Crystal  Case  Method  Remark  Core-level Ge 3d5/2 binding energy (from the vacuum level of the adsorbate-free surface, calibrated to one measured line) [eV]  Core-level Ge 3d5/2 binding-energy shift (relative to the substrate's own line) [eV]  Initial-state part of the Ge 3d5/2 shift (relative to the substrate's own line) [eV]  Final-state (screening) part of the Ge 3d5/2 shift (relative to the substrate's own line) [eV]
Ge(100)-(2×1) with two H atoms per dimer, one at each end  surface Ge atom (bonded to 3 Ge, and to Al of the adsorbate; 0.1 Å above the adsorbate-free surface's top heavy atom) beside the adsorbed product of the step Ge-H* + AlMe2(OiPr) → Ge-AlMe(OiPr)* + CH4, areal coverage of 0.78 per square nanometer  r2SCAN ΔSCF on r2SCAN+rVV10 geometries  its lab check passed, but had no case like this; a 3p hole stands in for the 3d one; the product may have lower forms  33.45  -0.21  -0.28  0.07
clean Si₀.₅Ge₀.₅(100)-p(2×2) with buckled dimers  surface Ge atom (bonded to 3 Si, and to In of the adsorbate; 0.3 Å below the adsorbate-free surface's top heavy atom) beside reacted InMe3 (split into CH3In (on Ge and Si), CH3 (on Ge) and CH3 (on Si)), areal coverage of 0.82 per square nanometer  r2SCAN ΔSCF on r2SCAN+rVV10 geometries  its lab check passed, but had no case like this; one random arrangement of the alloy; a 3p hole stands in for the 3d one; other products may be lower  33.63  -0.29  -0.27  -0.02